According to GGA-PBE, rhombohedral LuBiO4 [R-3m] has a density of 9.79 g/cm³, an energy above competing phases of 97 meV/atom, a cohesive energy of 5.07 eV/atom and a states at Fermi level of 0.01 per eV per atom.
According to r²SCAN, tetragonal CoGa4 [I4/mmm] has a density of 6.73 g/cm³, an energy above competing phases of 134 meV/atom, a cohesive energy of 3.23 eV/atom and a states at Fermi level of 0.59 per eV per atom.
According to r²SCAN, CuSiO3 [Pmma] has a density of 3.98 g/cm³, an energy above competing phases of 52 meV/atom and a cohesive energy of 5.48 eV/atom.
At the r²SCAN level, orthorhombic Na2ThF6 [Immm] shows a density of 5.05 g/cm³, an energy above competing phases of 28 meV/atom and a cohesive energy of 5.29 eV/atom.
According to r²SCAN, orthorhombic CuGaS2 [Pmc21] has a density of 4.41 g/cm³, an energy above competing phases of 12 meV/atom and a cohesive energy of 3.86 eV/atom. In the lab, CuGaS2 (I-42d) shows a density of 4.45 g/cm³ (single crystal).
According to GGA-PBEsol, Ba2TaIrSe6 [Pnnm] has a density of 7.45 g/cm³.
According to r²SCAN, cubic Cs3Bi [Pm-3m] has a density of 2.18 g/cm³, a cohesive energy of 1.37 eV/atom and a states at Fermi level of 0.37 per eV per atom. When Cs3Bi (cubic, Fd-3m) is measured, the density is 5.01 g/cm³ (calculated from crystal structure).
At the GGA-PBE level, LiZnAlF6 [P-31c] shows a density of 3.74 g/cm³, an energy above competing phases of 12 meV/atom and a cohesive energy of 4.44 eV/atom.
At the r²SCAN level, tetragonal CsF [I4/mcm] (NM calculation) shows a density of 3.41 g/cm³ and a cohesive energy of 3.58 eV/atom. Measurements on CsF (Fm-3m) find a cohesive energy of 711 kJ/mol (heats of formation). Measurements on CsF (NaCl structure, Fm-3m) find a density of 4.638 g/cm³ (298 K, X-ray density, X-ray diffraction).
At the r²SCAN level, Ba2SiO4 [P-3m1] shows a density of 5.09 g/cm³, an energy above competing phases of 99 meV/atom and a cohesive energy of 6.04 eV/atom. As measured, Ba2SiO4 (Pnma) has a density of 5.4 g/cm³.
According to GGA-PBE, YPtAs [P63/mmc] has a density of 9.64 g/cm³, an energy above competing phases of 19 meV/atom, a cohesive energy of 5.44 eV/atom and a states at Fermi level of 0.33 per eV per atom.
According to r²SCAN, tetragonal LaOBr [P4/nmm] has a density of 5.95 g/cm³, an energy above competing phases of -161 meV/atom and a cohesive energy of 6.00 eV/atom. Measurements on it find a density of 6.11 g/cm³ (PbFCl type, X-ray density from lattice constants, X-ray diffraction).